Simulation summary

[r2SCAN] fcc Al (remark: not checked against measurements): contribution of closed hole sheets to the total Fermi surface area = 87 %, closed electron pocket share of the Fermi surface area = 13 %
[r2SCAN] MgCuSn (F-43m) (remark: not checked against measurements): fraction of the Fermi surface area on open sheets = 92 %, contribution of closed hole sheets to the total Fermi surface area = 8 %
[r2SCAN] In₃Ni₂ (P-3m1) (remark: not checked against measurements): fraction of the Fermi surface area on open sheets = 72 %, contribution of closed hole sheets to the total Fermi surface area = 18 %, closed electron pocket share of the Fermi surface area = 11 %
[r2SCAN] C14 Ru₂Sc (remark: not checked against measurements): fraction of the Fermi surface area on open sheets = 73 %, contribution of closed hole sheets to the total Fermi surface area = 26 %
[r2SCAN] Mg (I4/mmm) (remark: not checked against measurements; in this method it relaxed into a higher symmetry; the lattice has imaginary phonons at 295 K in one or more functionals): fraction of the Fermi surface area on open sheets = 52 %, closed electron pocket share of the Fermi surface area = 48 %
[r2SCAN] AgInLi₂ (F-43m) (remark: not checked against measurements): fraction of the Fermi surface area on open sheets = 87 %, contribution of closed hole sheets to the total Fermi surface area = 13 %
[r2SCAN] Be₂Nb₃ (P4/mbm) (remark: not checked against measurements): fraction of the Fermi surface area on open sheets = 49 %, contribution of closed hole sheets to the total Fermi surface area = 49 %
[r2SCAN] D0a MoNi₃, cell chosen so that a < b (remark: not checked against measurements): fraction of the Fermi surface area on open sheets = 100 %
[r2SCAN] hcp Ca (remark: not checked against measurements): fraction of the Fermi surface area on open sheets = 53 %, closed electron pocket share of the Fermi surface area = 47 %
[r2SCAN] MgCu2 (Fd-3m) (remark: not checked against measurements): fraction of the Fermi surface area on open sheets = 94 %, closed electron pocket share of the Fermi surface area = 7 %
[r2SCAN] Si₂Zr (Cmcm) (remark: not checked against measurements): fraction of the Fermi surface area on open sheets = 85 %, closed electron pocket share of the Fermi surface area = 15 %
[r2SCAN] Heusler AlNi₂Zr (remark: not checked against measurements; the lattice has imaginary phonons at 295 K in one or more functionals): fraction of the Fermi surface area on open sheets = 75 %, closed electron pocket share of the Fermi surface area = 13 %, contribution of closed hole sheets to the total Fermi surface area = 11 %
[r2SCAN] B20 CoSi (remark: not checked against measurements): contribution of closed hole sheets to the total Fermi surface area = 56 %, closed electron pocket share of the Fermi surface area = 44 %
[r2SCAN] AuCd-type IrMo (remark: not checked against measurements): fraction of the Fermi surface area on open sheets = 62 %, contribution of closed hole sheets to the total Fermi surface area = 37 %
[r2SCAN] Heusler AgAuZn₂ (remark: not checked against measurements): fraction of the Fermi surface area on open sheets = 86 %, contribution of closed hole sheets to the total Fermi surface area = 14 %
[r2SCAN] body-centered cubic V (remark: not checked against measurements): fraction of the Fermi surface area on open sheets = 47 %, contribution of closed hole sheets to the total Fermi surface area = 52 %
[r2SCAN] η2-AlCu (remark: not checked against measurements): fraction of the Fermi surface area on open sheets = 72 %, contribution of closed hole sheets to the total Fermi surface area = 29 %
[r2SCAN] delta-Ga₃Ni₅, cell chosen so that a < b (remark: not checked against measurements): fraction of the Fermi surface area on open sheets = 98 %, closed electron pocket share of the Fermi surface area = 1 %
[r2SCAN] Cu₂GeLi (Fm-3m) (remark: not checked against measurements): fraction of the Fermi surface area on open sheets = 91 %, contribution of closed hole sheets to the total Fermi surface area = 8 %
[r2SCAN] B2 PdAl (Pm-3m) (remark: not checked against measurements): fraction of the Fermi surface area on open sheets = 88 %, contribution of closed hole sheets to the total Fermi surface area = 12 %